First-principles data

[PBEsol+D3(BJ)] cinnabar (HgS) [P3_221, #154]: lowest optical-branch frequency at the BZ center (negative for an imaginary mode) = 49.40 cm-1